revPBE run on AlBAsSb(112̄0) in R3m, 7.8 Å film (remark: doubtful: it includes the strain energy of another functional's geometry) finished: surface energy = 0.6 J/m²
vdW-DF2 run on Si₃H, two-dimensional (2D) nanosheet finished: electron affinity = 3.6 eV